r²SCAN+U run on Ba₂FeRhO₆ [R3̄m] finished: formation enthalpy = -2.09 eV/atom
HSE06 run on Ca₂PbIrO₆ [P2₁] finished: formation enthalpy = -1.71 eV/atom
r²SCAN+rVV10 run on ordered Mg₀.₅Cd₀.₅S [Pna2₁] finished: formation enthalpy = -1.22 eV/atom
r2SCAN run on Li₇Au₂As₃ [P3m1], spin-paired calculation finished: formation enthalpy = -0.64 eV/atom
r²SCAN+U run on TlFeMo₂O₈ [P3̄m1] finished: formation enthalpy = -1.79 eV/atom
r²SCAN+U run on Mn₂O₃ [R3̄] finished: formation enthalpy = -1.99 eV/atom; vs experimental value: Mn2O3 (cubic, Ia-3): formation enthalpy -958 kJ/mol (298 K)
PBE+U run on FeCrO₃ [R3c] finished: formation enthalpy = -1.99 eV/atom
PBE run on PrBS3 [Pna21] finished: formation enthalpy = -1.26 eV/atom
PBE run on Fe₃Ge₂ [R3̄m] finished: formation enthalpy = -0.13 eV/atom
r2SCAN run on Hf₂Ni₂Sn [Pm] finished: formation enthalpy = -0.48 eV/atom
PBE run on HfIr₃ [P6₃/mmc] finished: formation enthalpy = -0.73 eV/atom
PBEsol run on BaBi₂O₄ [C2/m] finished: formation enthalpy = -1.67 eV/atom
r²SCAN+U+rVV10 run on SrCrF₄ [I4/mcm] finished: formation enthalpy = -3.50 eV/atom
PBE run on Mg₂Rh₅GeB₂ [P4/mbm] finished: formation enthalpy = -0.64 eV/atom
r2SCAN run on CsTlO₂ [C2/c] finished: formation enthalpy = -1.07 eV/atom
r²SCAN+U run on Bi3Cr3O11 [Pn-3] finished: formation enthalpy = -1.70 eV/atom
r2SCAN run on TlSiI₃ [R3c] finished: formation enthalpy = -0.33 eV/atom
r²SCAN+D4 run on ZrCl₂ [C2/m] finished: formation enthalpy = -1.98 eV/atom; vs experimental value: ZrCl2 (phase not stated): formation enthalpy -502 kJ/mol (298.15 K)
optB86b-vdW run on NbSeS [P6̄m2] finished: formation enthalpy = -1.00 eV/atom
r²SCAN+rVV10 run on I2O3 [Cmcm] finished: formation enthalpy = 0.01 eV/atom
r²SCAN+D4 run on C₅H₂N₂Cl₆ [C2] finished: formation enthalpy = -0.14 eV/atom
r²SCAN+D4 run on HgIBr [Pmn21] finished: formation enthalpy = -0.42 eV/atom
r²SCAN+U run on Cs₃Co₂Fe₂O₈ [P2] finished: formation enthalpy = -1.51 eV/atom
r2SCAN run on RbAg₃Br₄ [Pmn2₁] finished: formation enthalpy = -0.80 eV/atom